## In-Ga-Zn oxide (amorphous, 3:1:1 metal atomic ratio), O atom (neighbours Ga at 1.80 Å (which has 4 O), Ga at 1.82 Å (3 O); 3.84 Å from the defect) at an O vacancy holding one H (charge -1; as H on metal; the missing O was bonded to 2 In, 1 Ga and 1 Zn; nearest metals Zn at 2.0 Å, Ga at 2.1 Å, In at 2.3 Å, In at 2.5 Å and In at 3.2 Å)
LAK ΔSCF on r²SCAN geometries results
remark: not checked against measurements; a learned potential made the glass; it may ionize in a larger cell; metals trap two of the electrons, and in HSE06 such forms are almost never as stable as charge +1; without the cell's charged background, about 0.2 eV higher per unit of positive charge
core-level O 1s binding-energy shift (relative to its element's mean in the defect-free film): -0.91 eV